Computed values

Crystal; Space group; System; Functional; Result
Ca₂Ti₃O₈; C2/m, monoclinic; -; r²SCAN; incompressibility 141 GPa
Rb₂Cd₂AsI₃; P-4m2, tetragonal; -; r2SCAN+rVV10; incompressibility 22 GPa
Na₁₆Hg₃Te₈; P4/mmm, tetragonal; -; r2SCAN+rVV10; "crystallographic density D_x 4.15 g cm⁻³; cohesive energy of the solid 2.44 eV atom⁻¹"
tantalum digermanide(11-21) slab; P6₂22, hexagonal; -; the study of adsorption in HSE06+D4 (starting from r2SCAN's structures); "hydrogen adsorption energy E_ads at the HSE06-D4 level -0.41 eV; chlorine adsorption energy E_ads at the HSE06-D4 level -2.06 eV; difference in adsorption energies ΔE_ads(H) − ΔE_ads(Cl) from D4-corrected HSE06 1.65 eV"
Ni2CuSi; I4/mmm; (213) surface, no spin; r²SCAN; WF 4.71 eV
Rb₂Na(10-10) slab; P6₃/mmc, hexagonal; -; r2SCAN+rVV10; WF 2.20 eV
Mg₃Be₄CdH₁₆; P-4, tetragonal; -; r²SCAN; formation energy -0.09 eV atom⁻¹
Hf6O11(CO3); P-1; -; r²SCAN; "weighted surface energy of the Wulff shape 0.76 J/m^2; Wulff area ratio A_{hkl}/A_total for the dominant form 61 %; ECS flatness 2.93; elongation of the equilibrium crystal habit 1.17; ECS sphericity 0.70; formation energy ΔE_f for a 5 nm crystallite -3.314 eV atom⁻¹"
LaSc₄S₆; Cmcm, orthorhombic; -; r²SCAN; "shear modulus of elasticity 50 GPa; elastic modulus 125 GPa"
BaSrLuSi₂O₂S₄F₃; P-4m2, tetragonal; -; HSE; "calculated minimum direct band gap 4.11 eV; calculated SOC-corrected band gap 4.09 eV"
MgMoTeO6; P21212; -; G₀W₀@r2SCAN (with r2SCAN's spin-orbit coupling added); "calculated lowest direct energy gap at the G0W0 level including spin–orbit interaction 5.04 eV; calculated ΔE_g (direct minus fundamental, SOC-corrected G0W0) 0.06 eV"
HfZrC(100) slab; F-43m, cubic; -; r²SCAN; WF 3.57 eV
BeSi₃₄B₂C₃₆; Cm, monoclinic; -; r²SCAN; formation energy -0.23 eV atom⁻¹
Sr₄AgTe₅; P3m1, trigonal; -; r²SCAN; formation energy -1.55 eV atom⁻¹
Pr(SeH)Se; P63/m; -; r²SCAN; "weighted surface energy of the Wulff shape 0.23 J/m^2; Wulff area ratio A_{hkl}/A_total for the dominant form 82 %; ECS flatness 1; elongation of the equilibrium crystal habit 3.54; ECS sphericity 0.77; formation energy ΔE_f for a 5 nm crystallite -1.318 eV atom⁻¹"
Hf2Se3; Fddd; -; r2SCAN+rVV10; "crystallographic density D_x 8.93 g cm⁻³; cohesive energy of the solid 5.74 eV atom⁻¹; DOS(E_F) 0.389 per eV per atom"